Calculated properties

[DFT-PBEsol] lanthanum gallium oxide (space group #74), -1.6% (010) biaxial strain: cell parameter a = 5.382 Å, unit cell dimension b = 7.863 Å, unit cell dimension c = 5.448 Å, ρ_calc = 7.393 g/cc, mean distance to the closest neighbouring atom = 2.040 Å, shortest center-to-vertex distance in the Ga coordination polyhedron = 1.943 Å; vs expt.: unstrained LaGaO3 (perovskite, Pnma): density 7.208 g/cm³ (from unit-cell volume)
[PBE+D3(BJ)] W2S3Te (space group P-3m1): cell parameter a = 3.234 Å, unit cell dimension c = 25.14 Å, ρ_calc = 8.623 g/cc, mean distance to the closest neighbouring atom = 2.466 Å
[DFT-PBE] PdCoFeB (space group #82): cell parameter a = 8.846 Å, unit cell dimension c = 4.430 Å
[DFT-PBEsol] scandium orthoniobate (space group #115), under 12 GPa: cell parameter a = 3.432 Å, unit cell dimension c = 5.009 Å, ρ_calc = 5.682 g/cc, mean distance to the closest neighbouring atom = 1.993 Å, shortest center-to-vertex distance in the Nb coordination polyhedron = 1.963 Å, maximum distance from Nb to its first-shell neighbors = 1.963 Å
[DFT-PBEsol] Pt8GeSi7 (space group Pm), -3% uniaxial strain along [001]: cell parameter a = 5.983 Å, unit cell dimension b = 3.660 Å, unit cell dimension c = 10.89 Å, ρ_calc = 12.74 g/cc, mean distance to the closest neighbouring atom = 2.412 Å, shortest center-to-vertex distance in the Ge coordination polyhedron = 2.485 Å
[PBE+U] In₁₆Pd₂Pt₅Eu₂ (space group #65): cell parameter a = 12.30 Å, unit cell dimension b = 20.53 Å, unit cell dimension c = 4.546 Å
[rVV10] CuH₄CoO₄ (space group #2): cell parameter a = 3.302 Å, unit cell dimension b = 4.613 Å, unit cell dimension c = 5.499 Å, ρ_calc = 3.816 g/cc, mean distance to the closest neighbouring atom = 1.188 Å, shortest center-to-vertex distance in the Cu coordination polyhedron = 1.996 Å
[PBE+U] Gd6Co6AsP16 (space group I-43m): cell parameter a = 10.01 Å
[DFT-PBEsol] TiGe₂O₆ (space group #21), under 7.5 GPa: cell parameter a = 5.115 Å, unit cell dimension b = 9.402 Å, unit cell dimension c = 6.077 Å, ρ_calc = 3.285 g/cc, mean distance to the closest neighbouring atom = 1.723 Å, shortest center-to-vertex distance in the Ti coordination polyhedron = 1.771 Å
[DFT-PBEsol] Ti3TaAl8 (space group Imm2), -1% biaxial strain in the (010) plane: cell parameter a = 3.890 Å, unit cell dimension b = 3.970 Å, unit cell dimension c = 23.95 Å, ρ_calc = 4.852 g/cc, mean distance to the closest neighbouring atom = 2.697 Å, shortest center-to-vertex distance in the Ta coordination polyhedron = 2.720 Å
[DFT-PBEsol] Ge₅Si (space group #156), under 0.5 GPa: cell parameter a = 3.982 Å, unit cell dimension c = 9.739 Å, ρ_calc = 4.858 g/cc, mean distance to the closest neighbouring atom = 2.426 Å, shortest center-to-vertex distance in the Si coordination polyhedron = 2.400 Å, maximum distance from Si to its first-shell neighbors = 2.425 Å
[PBE+D3(BJ)] trigonal tellurium, +1.2% [0001] uniaxial strain: cell parameter a = 4.290 Å, unit cell dimension c = 6.045 Å, ρ_calc = 6.599 g/cc, mean distance to the closest neighbouring atom = 2.918 Å, shortest center-to-vertex distance in the Te coordination polyhedron = 2.918 Å, maximum distance from Te to its first-shell neighbors = 2.918 Å; vs expt.: unstrained Te (α (γSe type), P3121): a = 4.457, c = 5.926 Å (298 K); unstrained Te (γ-Se type, P3121): density 6237 kg/m³
[DFT-PBEsol] PtCrO₂ (space group #12): cell parameter a = 4.833 Å, unit cell dimension b = 2.904 Å, unit cell dimension c = 6.304 Å, ρ_calc = 10.80 g/cc, mean distance to the closest neighbouring atom = 1.966 Å, cell angle beta (conventional cell) = 104.0 deg
[DFT-PBEsol] ordered W₀.₅Mo₀.₅O₃ (space group #4): cell parameter a = 3.900 Å, unit cell dimension b = 7.602 Å, unit cell dimension c = 7.427 Å, ρ_calc = 5.667 g/cc, cell angle beta (conventional cell) = 90.02 deg
[DFT-PBE] Co₂Fe₂N (space group #123), under 7.5 GPa: cell parameter a = 3.734 Å, unit cell dimension c = 3.656 Å, ρ_calc = 7.936 g/cc, mean distance to the closest neighbouring atom = 2.000 Å, shortest center-to-vertex distance in the N coordination polyhedron = 1.828 Å, maximum distance from N to its first-shell neighbors = 1.867 Å
[DFT-PBE] ordered Zr₀.₂₅Ti₀.₇₅N (space group #65): cell parameter a = 6.139 Å, unit cell dimension b = 8.691 Å, unit cell dimension c = 3.076 Å, ρ_calc = 5.885 g/cc, mean distance to the closest neighbouring atom = 2.147 Å